Computed values

[r²SCAN+rVV10] otherwise H-covered Si(110), reaction Ga(CH3)2* + H* → GaCH3* + CH4(g) (elimination from an adsorbed fragment; the group's CH3 leaves with the other site's H, and its Ga atom bonds to that site) at two bonded surface atoms (Si-Ga(CH3)2 and Si-H), 1.25 nm² cell: TS bond length of the new C-H bond = 1.44 Å, TS bond length of the new Ga-Si bond = 2.83 Å, TS bond length of the scissile Ga-C bond = 2.21 Å, TS bond length of the scissile Si-H bond = 1.94 Å, lower bound on the imaginary barrier frequency ω‡ = 1275 cm⁻¹
[r²SCAN+rVV10] otherwise H-terminated Ge(001)-(2×1), reaction CH3* + H* → CH4(g) (recombinative desorption) at facing atoms of two dimer rows (Ge-CH3 and Ge-H), 2.56 nm² cell: d(C–H) at the TS (bond formed) = 1.47 Å, TS bond length of the Ge–C bond that is cleaved = 2.53 Å, TS bond length of the Ge–H bond that is cleaved = 1.78 Å, lower-bound estimate of the transition structure's imaginary frequency = 1094 cm⁻¹
[r²SCAN+rVV10] GaSb (110) surface, otherwise clean, reaction C2H5* + H* → C2H6(g) (recombinative desorption) at two bonded surface atoms (Ga-C2H5 and Sb-H), 1.58 nm² cell: d(C–H) at the TS (bond formed) = 1.64 Å, TS bond length of the Ga–C bond that is cleaved = 2.17 Å, TS bond length of the Sb–H bond that is cleaved = 2.05 Å, lower-bound estimate of the transition structure's imaginary frequency = 1061 cm⁻¹
[r²SCAN+rVV10] otherwise H-covered Ge(110), reaction CH3* + H* → CH4(g) (recombinative desorption) at two top atoms that face each other across a trough (Ge-CH3 and Sn-H), 1.36 nm² cell: d(C–H) at the TS (bond formed) = 1.40 Å, TS bond length of the Ge–C bond that is cleaved = 2.23 Å, TS bond length of the Sn–H bond that is cleaved = 2.14 Å, lower-bound estimate of the transition structure's imaginary frequency = 1276 cm⁻¹